Calculated properties

* V<sub>6</sub>MoFe [Pm-3], neutral vanadium-on-Mo antisite defect, 32-atom cell: r2SCAN meta-GGA mean outward shift of the defect site's first shell of neighbours -0.026 Å, largest shift of a host atom 0.030 Å
* Au<sub>4</sub>In<sub>2</sub>SnSb [I4/mmm]: MACE-MPA-0 (machine-learned potential) elastic constant C44 2.33 GPa, Poisson's ratio (Hill average) 0.419
* HgIn<sub>2</sub>PbCl<sub>4</sub>(010) surface [C2/m], 4.3 Å film: HSE06 hybrid DFT mean distance to the nearest neighbour 2.764 Å, distance between the film's outermost nuclei 2.276 Å, shortest distance between two atoms 2.611 Å
* MgZn<sub>3</sub>S<sub>2</sub>TeSe [Pm]: r2SCAN meta-GGA shear modulus (Hill average) 25.88 GPa, Young's modulus (Hill average) 67.93 GPa, highest zone-centre vibration of the computed cell 347.1 cm⁻¹, Poisson's ratio (Hill average) 0.312, longitudinal speed of sound in a polycrystal 4.640 km/s, transverse speed of sound in a polycrystal 2.424 km/s
* Li3MoO3F3 [R3]: DFT-LDA volume 9.6 Å³ per atom
* 8H-SiC, Sn<sub>Si</sub> (site 4 of 4), 12.5% Sn: r2SCAN meta-GGA computed widest gap near the Fermi level 0.805 eV, computed gap between filled and empty levels 0.805 eV [expt.: undoped SiC (8H, P63mc): band gap = 2.86 eV (indirect, exciton gap)]
* GeO<sub>2</sub>, thin (001)-oriented layer, about 10 Å thick, with Se for the outermost O: DFT (PBEsol) mean distance to the nearest neighbour 1.953 Å, height between the outermost atoms 12.67 Å, distance from a replaced site to the nearest atom of the rest of the film 2.506 Å
* Sn3Ge3Si2C4 [P1]: MACE-MPA-0 (machine-learned potential) (remark: doubtful: it relaxed to a cell whose proportions differ from the given one's by over 8%) bulk modulus 70 GPa
* HfNb2Sn [P21/m], (100) surface, 4.2 Å film: r2SCAN meta-GGA mean distance to the nearest neighbour 2.821 Å, distance between the film's outermost nuclei 2.982 Å, shortest distance between two atoms 2.677 Å
* C11b Cr2Al [I4/mmm]: LAK density of states within about 0.4 eV of the Fermi level 0.684 states/eV per atom
* Al<sub>5</sub>PSb<sub>4</sub> [Cm], Ge<sub>P</sub>, 1 in 5: PET-MAD-S 1.6 (machine-learned potential) substitution energy 1.42 eV
* NbW4Mo [Amm2], (010) surface, 4.7 Å film: r2SCAN meta-GGA mean distance to the nearest neighbour 2.524 Å, distance between the film's outermost nuclei 3.204 Å, shortest distance between two atoms 2.480 Å
* Y<sub>2</sub>Pd<sub>2</sub>Al [P4/mbm]: SevenNet-0 (machine-learned potential) shear modulus (Hill average) 17.91 GPa, Young's modulus (Hill average) 50.24 GPa, elastic constant C11 103.5 GPa, elastic constant C12 76.42 GPa, elastic constant C13 79.06 GPa, elastic constant C33 96.30 GPa
* TaNbWMo [P4mm]: DFT-LDA (remark: doubtful: it includes the strain energy of another functional's geometry) energy of formation -0.11 eV per atom
* YPdAs<sub>2</sub> [P4/nmm]: r2SCAN+D3(BJ) density of states within about 0.2 eV of the Fermi level 0.700 states/eV per atom
* Al<sub>5</sub>P<sub>2</sub>As<sub>2</sub>Sb [Cm], Te<sub>P</sub> (site 1 of 2), 1 in 10: r2SCAN meta-GGA substitution energy 1.52 eV